Computed values

[GGA-PBEsol] GeSi₂O₆ (space group C222, #21), +0.5% uniaxial deformation along [100]: ΔE vs. the undeformed cell = 0.113 meV atom⁻¹, σ (uniaxial, tension positive) = 0.592 GPa